Simulation summary

Task: estimate the r2SCAN+rVV10 result for magnesium cadmium zinc telluride (Mg2CdZn2Te5) in C2 (temperature: 300).
Answer: r2SCAN BTE lattice thermal conductivity along c at 300 K 6.37 W/mK

Q: What does DFT (r2SCAN) give for SrAl2As2O7 in R-3c (temperature: 300)?
A: The r2SCAN BTE lattice thermal conductivity along c at 300 K is 2.48 W/mK.

Q: What does DFT (r2SCAN) give for magnesium indium gallium telluride (MgInGaTe4) in I-4 (temperature: 300)?
A: The r2SCAN BTE lattice thermal conductivity along c at 300 K is 4.59 W/mK.

Q: What does DFT (r2SCAN) give for Cu2ZnSiTe2S2 in Fmm2 (temperature: 300)?
A: The r2SCAN BTE lattice thermal conductivity along c at 300 K is 4.06 W/mK.

Q: What does r2SCAN+rVV10 give for CuIn2AsTe2 in Cm (temperature: 300, grain: 20)?
A: The r2SCAN BTE lattice thermal conductivity along c at 300 K is 7.02 W/mK.

Task: estimate the r2SCAN+rVV10 result for InAsSe in P-1 (temperature: 300).
Answer: r2SCAN BTE lattice thermal conductivity along c at 300 K 0.85 W/mK

When La2O2S (P-3m1) is measured, the thermal conductivity is 0.05 W/(cm K), or 5 W/(m K) (hexagonal, single crystal).
Task: estimate the DFT (r2SCAN) result for hexagonal La2O2S in P-3m1 (temperature: 300).
Answer: r2SCAN BTE lattice thermal conductivity along c at 300 K 8.61 W/mK

Task: estimate the r2SCAN+rVV10 result for cesium silver zirconium selenide (Cs2Ag2ZrSe4) in P4_2/mcm (temperature: 300).
Answer: r2SCAN BTE lattice thermal conductivity along c at 300 K 0.58 W/mK